Simulation summary

Within PBEsol with spin–orbit coupling + Landauer transport, the Σ3 [11̄0] (110)/(114) asymmetrical tilt grain boundary in bcc tungsten (remark: the same calculation in r2SCAN missed its lab check) is found to have an AR of 1.76 fΩ m², an average probability that an electron coming from the (110) grain is reflected of 56.1 %, an average probability that an electron coming from the (114) grain is reflected of 59.3 % and a ballistic Landauer conductance per unit area of 0.3286 ×10¹⁵ S/m².
Within r2SCAN + Landauer transport, the Σ9 (114)[1-10] symmetric tilt grain boundary in fcc Ir (remark: this method missed its lab check; a lower structure may exist) is found to have an AR of 0.553 fΩ m², an average electron reflection coefficient of 53.1 % and a ballistic Landauer conductance per unit area of 0.9600 ×10¹⁵ S/m².
Within PBEsol + Landauer transport, the Σ25 (534)[11-2] symmetric tilt grain boundary in bcc Mo (remark: the same calculation in r2SCAN missed its lab check) is found to have an AR of 0.747 fΩ m², an average electron reflection coefficient of 48.2 % and a ballistic Landauer conductance per unit area of 0.6452 ×10¹⁵ S/m².
the boundary in a bicrystal of MnP-type NiSi twinned on (310) was studied in LAK + Landauer transport (remark: the same calculation in r2SCAN missed its lab check on pure metals' clean boundaries), where its AR equals 1.11 fΩ m², its average electron reflection coefficient equals 40.6 % and its ballistic Landauer conductance per unit area equals 0.3654 ×10¹⁵ S/m².
Within PBEsol + Landauer transport, the Ru(0001)/O/Ru(0001) sandwich (hcp Ru, 45.6 O atoms per nm²) (bottom-up layer sequence, 0° between close-packed rows) (remark: the same calculation in r2SCAN missed its lab check on sharp joins of pure metals; an idealized interface; its magnetic state is unsure; a lower structure may exist) is found to have an AR of 3.02 fΩ m², an average electron reflection coefficient of 83.6 % and a ballistic Landauer conductance per unit area of 0.2766 ×10¹⁵ S/m².
substitutional Ir on the Al site at the 52.2° Σ75 (3 4̄ 0)/(2 1̄1 10) asymmetric grain boundary in CsCl-type IrAl (lowest-energy configuration found, 1.49 antisites/nm²) was studied in r2SCAN + Landauer transport (remark: this method missed its lab check on pure metals' clean boundaries; a lower structure may exist; may not be converged), where its AR equals 8.88 fΩ m², its average probability that an electron coming from the (3 4̄ 0) grain is reflected equals 73.2 %, its average probability that an electron coming from the (2 1̄1 10) grain is reflected equals 73.4 % and its ballistic Landauer conductance per unit area equals 0.08250 ×10¹⁵ S/m².
Within r2SCAN + Landauer transport, the asymmetric Σ3 [11̄0] tilt grain boundary with (552)/(112) boundary planes in fcc Al (remark: this method missed its lab check) is found to have an AR of 0.217 fΩ m², an average probability that an electron coming from the (552) grain is reflected of 22.3 %, an average probability that an electron coming from the (112) grain is reflected of 24.3 % and a ballistic Landauer conductance per unit area of 1.072 ×10¹⁵ S/m².
Within PBEsol + Landauer transport, the intrinsic stacking fault on (1 1 1) with displacement vector 1/6[1 1 -2] in fcc Cu (remark: the same calculation in r2SCAN missed its lab check) is found to have an AR of 0.0557 fΩ m², an average electron reflection coefficient of 5.86 % and a ballistic Landauer conductance per unit area of 1.051 ×10¹⁵ S/m².